Computed values

Sc₅S₇ [C2/m] | r2SCAN | formation energy: -2.16 eV per atom
CaSn(AsO₄)₂ [C2/c] | r2SCAN | magnetic moment: 0.00 μ_B/atom
AgMg2GaS4 [I-42m], (102) surface | r²SCAN+rVV10 | specific surface energy: 0.72 J/m2
SnTe₅ [P2/m] | r²SCAN+rVV10 | magnetic moment: 0.00 μ_B/atom
TlP [F-43m], temperature: 300 | Boltzmann equation in PBEsol | average fractional linewidth Γ/ω at T = 300 K from the phonon BTE with PBEsol force constants: 0.70 % | κC/(κP + κC) at T = 300 K (PBEsol phonon BTE): 1.00 %
ditungsten nitride [P6₃/mmc] | r2SCAN | ratio of the second-largest to the largest principal plasma energy: 0.94 | solar absorptance of a flat surface: 48 % | visible light transmittance of a film 10 nm thick: 27 % | −ε′/ε″ (633 nm): 0.00 | R at 633 nm: 49 % | difference in reflectivity between polarization directions at a wavelength of 633 nm: 17 points
Chevrel-phase NdMo₆Se₈ | r²SCAN+rVV10 | formation energy: -0.86 eV per atom
NbSeSCl2 [C2/m] | HSE06 | calculated Eg^dir: 2.17 eV
Sc4Zn [C2/m], (201) surface | PBEsol | specific surface energy: 1.33 J/m2
Al₄V₂O₉ [P3̄c1] | r²SCAN+U | crystal density: 4.31 g/cm^3 | decomposition energy ΔEd (compound minus competing phases): 36 meV per atom
Ti₈Rh₇Al₁₅ [Imm2] | r2SCAN | bulk modulus B0: 159 GPa
cubic STO [Pm3̄m] | the Bethe-Salpeter equation (on r²SCAN's bands, from G0W0's gap) | calculated energy of the lowest optically active exciton (with Eg from G0W0): 3.81 eV
Ba4InSbO8 [Cmmm] | r2SCAN | modulus of rigidity (G): 52 GPa | Young's modulus E: 133 GPa
orthorhombic indium vanadate, wavelength: 190, thickness: 2000, diameter: 50, bias: 3, gap: HSE06, bands: semilocal | a photodiode's simulation (drift-diffusion, with HSE06's gap and AMSET on r²SCAN's bands) | bandwidth (BW) as a photodiode: 0.64 GHz | QE at 190 nm: 100 % | bandwidth-efficiency product: 0.64 GHz | saturation current density J_sat: 39.3 A/cm²
zinc manganite [I4₁/amd] | r²SCAN+U | crystal density: 5.24 g/cm^3 | decomposition energy ΔEd (compound minus competing phases): -14 meV per atom [measured: density 5.2 g/cm³ (hetaerolite)]
Bi₂Se₂S [Pnma] | derived from AMSET without the carriers' screening of phonons (r²SCAN's bands fitted to HSE06's, with spin-orbit coupling), and from the phonons' Boltzmann equation (r²SCAN+rVV10) | dimensionless figure of merit at 600 K, optimised over electron concentration, with the phonon thermal conductivity scaled from 300 K: 0.435
SbAsSe3 [P21/c] | r²SCAN+rVV10 | formation energy: -0.19 eV per atom
Zn₃InAlO₆ [R3m] | HSE06 | calculated Eg^dir: 3.10 eV
Pa₂Os [I4/mcm] | r²SCAN+rVV10 | magnetic moment: 0.00 μ_B/atom
Ti₂V₂O₇(011) surface [P1̄] | r2SCAN | specific surface energy: 1.12 J/m2
NiAs-type manganese arsenide | r²SCAN+DMFT at 600 K with no U on the anions and a fixed double counting | DMFT luminous transmittance of a 10 nm thick metallic film: 23 % | Eg from paramagnetic DMFT optics: 0.0 eV | DMFT optical spectral weight below 0.5 eV relative to band theory: 70 % | DMFT absorption coefficient at 5000 nm: 23.3 per μm | DMFT reflectance at 5000 nm: 81 % | solar absorptance αs of a planar surface (DMFT): 41.5 % [measured: band gap 0 eV (metallic, no gap)]
Nd₃Rh₃Si [C2/m] | r2SCAN | formation energy: -0.84 eV per atom
InS [R3m] | MPB, on r²SCAN with the gap of HSE06 | minimum waveguide pitch (two guides, λ = 1550 nm): 1475 nm
Ag2ZnSnS4 [I-42m], temperature: 300 | PBEsol | lattice thermal conductivity along the most conductive direction at 300 K from the Boltzmann transport equation with PBEsol: 1.88 W/(m K) | directionally averaged isotopically pure lattice thermal conductivity κ_lat at 300 K from the Boltzmann transport equation with the PBEsol functional: 1.72 W/(m K) | proportion of heat-carrying phonon scattering caused by 4-phonon interactions at 300 K (Peierls-Boltzmann equation, DFT-PBEsol): 35.1 % | thermal-conductivity-weighted median phonon mean free path Λ50 at 300 K (Boltzmann transport, PBEsol): 9.2 nm | lattice thermal conductivity along the a axis at 300 K from the Boltzmann transport equation with the PBEsol functional: 1.88 W/(m K) | lattice thermal conductivity along the b axis at 300 K from the Boltzmann transport equation with PBEsol: 1.88 W/(m K)